Computed values

r2SCAN gives neutral In_Se in CdIn₂SeTe₃ (space group P1, triclinic) (35-atom cell, chemical potentials of the pure elements) a formation enthalpy of 2.5 eV. HSE06 predicts that neutral Hᵢ in BaRh₂B₂ (space group I4/mmm, tetragonal) (25-atom cell, chemical potentials of the pure elements) (remark: doubtful: it includes the strain energy of another functional's geometry) has a formation enthalpy of -0.5 eV.